Computed values

[r²SCAN] amorphous InGaZnO4 generated with a cooling rate of 270 K/ps, O atom (neighbours Ga at 1.83 Å (which has 4 O), Zn at 1.93 Å (4 O), In at 2.14 Å (4 O); 2.96 Å from the defect) at an O vacancy holding one H (charge 0; as H on metal; the missing O was bonded to 2 In and 2 Zn; nearest metals Zn at 1.7 Å, Zn at 1.8 Å, Ga at 2.7 Å, In at 2.7 Å and Ga at 3.3 Å) (remark: not checked against measurements; a learned potential made the glass; it may ionize in a larger cell; this form is never the stable one in HSE06): isotropic ¹⁷O hyperfine coupling = -121 MHz, principal ¹⁷O hyperfine value (smallest in size) = -104 MHz, principal ¹⁷O hyperfine value (middle in size) = -105 MHz, principal ¹⁷O hyperfine value (largest in size) = -155 MHz